Computed values

DFT-PBEsol gives TaNb3Se8 in P2/m (+1% biaxial strain in the (100) plane) a DOS near EF (about ±0.4 eV) of 0.643 states/eV per atom, a strain energy of 1.798 meV per atom and an average of the two in-plane principal stresses (tension taken as positive) of 1.454 GPa. DFT-PBE predicts that orthorhombic TiNiAl intermetallic in Amm2 has a DOS near EF (about ±0.4 eV) of 0.900 states/eV per atom, a spin polarization ratio near the Fermi energy of 11.60 % and a maximum local spin moment of 0.725 μB. DFT (LDA) predicts that NbW3S8 in P-6m2 (-2% biaxial strain in the (0001) plane) has a DOS near EF (about ±0.4 eV) of 0.188 states/eV per atom, a strain energy of 13.82 meV per atom and an average of the two in-plane principal stresses (tension taken as positive) of -6.663 GPa. PW91 predicts that tetragonal Ca3LaGe8 (calcium lanthanum germanide) in P-4m2 (-0.5% (100) biaxial strain) has a DOS near EF (about ±0.4 eV) of 0.306 states/eV per atom. DFT (r2SCAN) predicts that monoclinic HfNbCN in P2/m has a DOS near EF (about ±0.4 eV) of 0.315 states/eV per atom and a ΔE relative to the R3m configuration of 8.927 meV per atom. RPBE gives hexagonal Ga3N2P in P6_3mc a DOS near EF (about ±0.4 eV) of 0.060 states/eV per atom. DFT-PBEsol gives monoclinic TaWMo2N2 (tantalum tungsten molybdenum nitride) in P2_1/m a DOS near EF (about ±0.4 eV) of 0.326 states/eV per atom. rev-vdW-DF2 predicts that monoclinic Re4STe7 in Cm has a DOS near EF (about ±0.4 eV) of 0.343 states/eV per atom. DFT-PBE gives monoclinic Si2CGe in Pm (-2.25% (001) biaxial strain, out-of-plane dimension fixed) a DOS near EF (about ±0.4 eV) of 0.126 states/eV per atom, a strain energy of 14.77 meV per atom and an average of the two in-plane principal stresses (tension taken as positive) of -7.118 GPa. DFT-PBEsol gives monoclinic HfZr4AlN6 (hafnium zirconium aluminum nitride) in Pm a DOS near EF (about ±0.4 eV) of 0.273 states/eV per atom. rVV10 predicts that trigonal In2B4N3Sb3 in P3m1 has a DOS near EF (about ±0.4 eV) of 0.213 states/eV per atom. rVV10 gives tetragonal TaV4Si3 (tantalum vanadium silicide) in I4/mcm a DOS near EF (about ±0.4 eV) of 0.765 states/eV per atom. WC gives W3C in Pnma a DOS near EF (about ±0.4 eV) of 0.447 states/eV per atom. DFT-PBE gives Ta3Ru5B2 in P4/mbm a DOS near EF (about ±0.4 eV) of 0.250 states/eV per atom. vdW-DF-cx gives monoclinic InSbTe3 in C2/m a DOS near EF (about ±0.4 eV) of 0.307 states/eV per atom and a ΔE relative to the P-1 configuration of 1.903 meV per atom. DFT (r2SCAN) predicts that monoclinic Zr3Ti3MoN7 (zirconium titanium molybdenum nitride) in Cm has a DOS near EF (about ±0.4 eV) of 0.438 states/eV per atom. LAK predicts that FeTaO2Se2 in P2/m has a DOS near EF (about ±0.4 eV) of 0.384 states/eV per atom and a maximum local spin moment of 3.530 μB. DFT (r2SCAN) predicts that AuAlSb4O12 in P2/m (+1.6% biaxial strain in the (010) plane, other dimensions held) (remark: doubtful) has a DOS near EF (about ±0.4 eV) of 0.090 states/eV per atom. DFT-PBE predicts that HfMn4Al8 in I4/mmm (+0.75% shear strain between [110] and [001]) has a DOS near EF (about ±0.4 eV) of 0.666 states/eV per atom, a strain energy of 0.201 meV per atom and a shear component of the stress tensor of 0.608 GPa. DFT-PBE gives orthorhombic Hf3Ti5N8 (hafnium titanium nitride) in Pmmm (-0.8% uniaxial strain parallel to [100]) a DOS near EF (about ±0.4 eV) of 0.417 states/eV per atom, a strain energy of 1.260 meV per atom and a uniaxial normal stress (compression negative) of -4.619 GPa. LAK gives orthorhombic InCuO (indium copper oxide) in Cmme a DOS near EF (about ±0.4 eV) of 0.142 states/eV per atom. DFT (LDA) predicts that Tl2Pb2CuO6 in I4/mmm has a DOS near EF (about ±0.4 eV) of 0.090 states/eV per atom. vdW-DF-C09 gives hexagonal MoAl5 intermetallic in P6_322 (-1% uniaxial strain parallel to [0001]) a DOS near EF (about ±0.4 eV) of 0.197 states/eV per atom. DFT (r2SCAN) predicts that CsOs2O6 in Fd-3m (-1.5% biaxial strain in the (001) plane) has a DOS near EF (about ±0.4 eV) of 0.591 states/eV per atom, a strain energy of 6.009 meV per atom and an average of the two in-plane principal stresses (tension taken as positive) of -4.196 GPa. PW91 predicts that monoclinic MoGeSi in P2_1/m has a DOS near EF (about ±0.4 eV) of 0.131 states/eV per atom. DFT (r2SCAN) gives Y3Sc2InSb6 in P3m1 a DOS near EF (about ±0.4 eV) of 0.279 states/eV per atom, a Hill-averaged shear modulus GH of 30.68 GPa, an E_VRH of 79.22 GPa, an elastic modulus C11 of 106.2 GPa, an elastic modulus C12 of 36.49 GPa and an elastic modulus C13 of 46.37 GPa. PBE+D3(BJ) predicts that AlB5As6 in Amm2 (at 1 GPa) (remark: doubtful) has a DOS near EF (about ±0.4 eV) of 0.084 states/eV per atom. LDA (VWN) predicts that TaPt3SSe7 in P3m1 has a DOS near EF (about ±0.4 eV) of 0.327 states/eV per atom. rev-vdW-DF2 gives CuIn4GaS8 in F-43m (-2% biaxial strain in the (111) plane) a DOS near EF (about ±0.4 eV) of 0.074 states/eV per atom. LAK gives hexagonal TaNbC2 (tantalum niobium carbide) in P-6 (-2.4% (0001) biaxial strain, out-of-plane dimension fixed) a DOS near EF (about ±0.4 eV) of 0.397 states/eV per atom. optB86b-vdW predicts that trigonal CrZr4NbN6 (chromium zirconium niobium nitride) in P-3m1 has a DOS near EF (about ±0.4 eV) of 0.344 states/eV per atom, a spin polarization ratio near the Fermi energy of -7.37 % and a maximum local spin moment of 1.998 μB. DFT-PBE predicts that arsenopyrite-type cobalt diantimonide (-0.5% uniaxial strain parallel to [100]) has a DOS near EF (about ±0.4 eV) of 0.307 states/eV per atom, a strain energy of 0.295 meV per atom and a uniaxial normal stress (compression negative) of -0.793 GPa.